Calculated properties

crystal	case	method	remark	result
H interstitial in amorphous In-Ga-Zn-O (In:Ga:Zn = 1:2:1)	171-atom cell, configuration 3, Fermi energy at the conduction band edge, ½H2 reference	HSE06	a learned potential made the glass; the activation energy is too high, to judge by measurements	lowest formation energy plus long-range migration barrier (charge +1) 0.61 eV
interstitial hydrogen in amorphous InGaZnO4 quenched at 270 K/ps	168-atom cell, configuration 7, Fermi energy at the conduction band edge, ½H2 reference	HSE06	a learned potential made the glass; the activation energy is too high, to judge by measurements	lowest formation energy plus long-range migration barrier (charge +1) 0.33 eV
an O vacancy in amorphous In-Ga-Zn oxide (In:Ga:Zn = 3:1:2)	168-atom sample no. 7, Fermi level at the conduction band minimum, against ½O2	r²SCAN	a learned potential made the glass; not checked against measurements	lowest formation energy plus long-range migration barrier (charge +2) 2.97 eV
H interstitial in amorphous In-Ga-Zn-O (In:Ga:Zn = 1:4:1)	174-atom cell, configuration 8, Fermi energy at the conduction band edge, ½H2 reference	HSE06 (relaxed in HSE06)	a learned potential made the glass; the activation energy is too high, to judge by measurements	lowest formation energy plus long-range migration barrier (charge +1) 0.92 eV
oxygen vacancy in amorphous In–Ga–Zn–O (In:Ga:Zn = 1:1:4)	156-atom cell, configuration 1, Fermi energy at the conduction band edge, ½O2 reference	HISS	a learned potential made the glass; not checked against measurements	lowest formation energy plus long-range migration barrier (charge +2) 5.00 eV
oxygen vacancy in amorphous In–Zn–O (In:Zn = 2:1)	168-atom cell, configuration 7, Fermi energy at the conduction band edge, ½O2 reference	HSE06	a learned potential made the glass; not checked against measurements; corrected for the glass's own relaxation	lowest formation energy plus long-range migration barrier (charge +2) 2.57 eV
interstitial H in amorphous Ga2O3	180-atom sample no. 1, Fermi level at the conduction band minimum, against ½H2	HSE06 (relaxed in HSE06)	a learned potential made the glass; the activation energy is too high, to judge by measurements	lowest formation energy plus long-range migration barrier (charge +1) 1.29 eV
H_i defect in amorphous Ga-Zn oxide, cation ratio Ga:Zn = 5:1	174-atom cell, configuration 5, Fermi energy at the conduction band edge, ½H2 reference	HISS	a learned potential made the glass; the activation energy is too high, to judge by measurements	lowest formation energy plus long-range migration barrier (charge +1) 1.51 eV
oxygen vacancy in amorphous In–Ga–Zn–O (In:Ga:Zn = 3:1:1)	sample-averaged, Fermi level at the conduction band minimum (n-type limit), ½O2 reference	r²SCAN	a learned potential made the glass; not checked against measurements	lowest formation energy plus long-range migration barrier (charge +2) 2.84 eV
interstitial H in amorphous Ga-Zn oxide (Ga:Zn = 1:1)	162-atom sample no. 6, Fermi level at the conduction band minimum, against ½H2	DD-PBE0	a learned potential made the glass; the activation energy is too high, to judge by measurements	lowest formation energy plus long-range migration barrier (charge +1) 1.46 eV
interstitial H in amorphous In-Zn oxide (In:Zn = 1:5)	mean over samples, Fermi level at the conduction band minimum, against ½H2	HISS	a learned potential made the glass; the activation energy is too high, to judge by measurements	lowest formation energy plus long-range migration barrier (charge +1) 0.43 eV